Calculated properties

## HfCuGe in I4/mmm, ion: Cu, by: vacancy, directions: 1
a learned potential (on structures that it relaxed and DFT didn't) results
Cu vacancy migration barrier along the lowest-energy path (machine-learning potential): 0.93 eV